We ran PBEsol on NaLiO₂ (P6₃/mmc) and found that its Debye temperature ΘD from the average sound velocity is 610.2 K.
We ran PBEsol on TiSnSe₂Te₂ (C2/m) and found that its Debye temperature ΘD from the average sound velocity is 169.7 K.
When WRh₂ (Cmcm) is calculated with PBEsol, the Debye temperature ΘD from the average sound velocity is 444.6 K.
We ran PBEsol on Zr₂NbMo₅ (C2/m) and found that its Debye temperature ΘD from the average sound velocity is 344.8 K.
We ran HSE12 on BeMg₃TeS₃ (R3m) and found that its Debye temperature ΘD from the average sound velocity is 348.6 K.
When YIrP₂ (I-4m2) is calculated with HSE06, the Debye temperature ΘD from the average sound velocity is 376.9 K.
When CsSrP (P4/nmm) is calculated with PBEsol, the Debye temperature ΘD from the average sound velocity is 153.7 K.
When Ga₂B₄N₃P₃ (C222) is calculated with PET-OMAD-S (machine-learned potential), the Debye temperature ΘD from the average sound velocity is 737.4 K.
We ran PBEsol on AgLi₂AsS₄ (I-42m) and found that its Debye temperature ΘD from the average sound velocity is 249.6 K.
We ran rev-vdW-DF2 on KIrSe₂ (R3m) and found that its Debye temperature ΘD from the average sound velocity is 247.4 K.
When GaB₄P₄Sb (Imm2) is calculated with PET-OMAD-S (machine-learned potential), the Debye temperature ΘD from the average sound velocity is 614.8 K.
When K₂LuGaO₄ (P2/m) is calculated with PBEsol, the Debye temperature ΘD from the average sound velocity is 424.3 K.
We ran HSE06 on BaCa2Zn2 (Cmmm) and found that its Debye temperature ΘD from the average sound velocity is 194.7 K.
When WMoRh₂ (Pmmm) is calculated with HSE06, the Debye temperature ΘD from the average sound velocity is 483.7 K.
When Ti₃MoSi₂Ge₂ (Pmm2) is calculated with PBEsol, the Debye temperature ΘD from the average sound velocity is 466.0 K.
We ran PBEsol on KNaZn₂As₂ (P-3m1) and found that its Debye temperature ΘD from the average sound velocity is 290.1 K.
We ran PBEsol on Na₂AgNbO₄ (I-42m) and found that its Debye temperature ΘD from the average sound velocity is 250.4 K.
When TiSi₂O₆ (C2) is calculated with PBEsol, the Debye temperature ΘD from the average sound velocity is 408.3 K.
When AlPOTe₃ (P1) is calculated with MACE-MPA-0 (machine-learned potential), the Debye temperature ΘD from the average sound velocity is 153.4 K.
When Be₂SSe (I-42d) is calculated with PBEsol, the Debye temperature ΘD from the average sound velocity is 548.6 K.
When K₂SnH₆ (P-3m1) is calculated with LDA, the Debye temperature ΘD from the average sound velocity is 339.9 K.
When Ba₂LaZrO₆ (C2/m) is calculated with HSE06, the Debye temperature ΘD from the average sound velocity is 359.9 K.
We ran PBEsol on YSc₂GaN₄ (R3m) and found that its Debye temperature ΘD from the average sound velocity is 633.4 K.
We ran PBEsol on Mg₂GaPN₄ (Pmn2₁) and found that its Debye temperature ΘD from the average sound velocity is 688.7 K.